DFT results

YAl<sub>2</sub>Ge<sub>2</sub> (P-3m1), Si<sub>Ge</sub> defect, sublattice concentration 1/12; revTPSS (remark: doubtful: it includes the strain energy of another functional's geometry); ΔE<sub>sub</sub>: 0.13 eV
GeSi<sub>5</sub> (P3m1), Al<sub>Ge</sub> defect (site 2 of 2), sublattice concentration 1/6; PET-OMAD-S (machine-learned potential); ΔE<sub>sub</sub>: 0.77 eV
ZnSnPAs (Pmm2), Cd<sub>Zn</sub> defect, sublattice concentration 1/8; PBE; ΔE<sub>sub</sub>: 0.41 eV
ordered Ga<sub>1.5</sub>Al<sub>0.5</sub>NP (Cm), S<sub>N</sub> defect (next to 4 Ga), sublattice concentration 1/8; PBE+D3 (remark: doubtful: it includes the strain energy of another functional's geometry); ΔE<sub>sub</sub>: -0.29 eV
GaAl2PAs2 (P3m1), Ge substituting for As (next to 4 Al), 1 in 8; MS2 (remark: doubtful: it includes the strain energy of another functional's geometry); ΔE<sub>sub</sub>: 2.09 eV
LiTiO<sub>2</sub> (P4/mmm), F<sub>O</sub> defect (next to 4 Li and 2 Ti), sublattice concentration 1/16; PBE; ΔE<sub>sub</sub>: 0.38 eV
HfSnO<sub>4</sub> (Pmn2<sub>1</sub>), Bi<sub>Sn</sub> defect, sublattice concentration 1/4; SevenNet-0 (machine-learned potential); ΔE<sub>sub</sub>: 2.28 eV
TiWAl6 (C2/m), In substituting for Al (next to 8 Al, 2 Ti and 2 W), 1 in 18; AM05 (remark: doubtful: it includes the strain energy of another functional's geometry); ΔE<sub>sub</sub>: 1.12 eV
Cr (Im-3m), Fe<sub>Cr</sub> defect, sublattice concentration 1/32; PET-OMat-S (machine-learned potential); ΔE<sub>sub</sub>: 0.46 eV
3C-SiC, Sn<sub>Si</sub> defect, sublattice concentration 1/16; PET-OMat-S (machine-learned potential); ΔE<sub>sub</sub>: 2.81 eV
dhcp Al (P63/mmc), Ge substituting for Al (site 1 of 2), under +2% of biaxial strain in the (0001) plane, 1 in 36; PBE (remark: doubtful: it includes the strain energy of another functional's geometry); ΔE<sub>sub</sub>: 0.47 eV
ordered ZnGa<sub>0.5</sub>Al<sub>1.5</sub>O<sub>4</sub> (R-3m), Li<sub>Zn</sub> defect, sublattice concentration 1/4; PBEsol; ΔE<sub>sub</sub>: 1.09 eV